First-principles data

At the r²SCAN level, cubic TaCoSi [F-43m] shows a ρ of 10.17 g cm⁻³, an average nearest-neighbor distance of 2.422 Å, a unit cell dimension a of 5.593 Å and a shortest interatomic distance involving Co of 2.422 Å.
At the r²SCAN level, PoSe3 [Im-3m] (+1.5% biaxial strain in the (001) plane) shows a ρ of 6.995 g cm⁻³, an average nearest-neighbor distance of 2.932 Å, a shortest Se–neighbor distance in the first coordination shell of 2.932 Å, a maximum first-shell bond length around selenium of 3.004 Å and a (001) out-of-plane strain of -0.957 %.
At the HSE level, monoclinic strontium orthovanadate [C2/m] shows a ρ of 4.437 g cm⁻³, an average nearest-neighbor distance of 1.878 Å, a unit cell dimension a of 9.774 Å, a unit-cell edge length b of 5.642 Å, a c-axis length of 7.439 Å and a β (conventional cell) of 116.0 °.
According to GGA-PBEsol, BaLuFe2O5 [P4/mmm] has a ρ of 7.889 g cm⁻³, an average nearest-neighbor distance of 2.074 Å, a unit cell dimension a of 3.835 Å, a c-axis length of 7.212 Å and an average distance from the Lu site to its 8 nearest neighbors of 2.364 Å.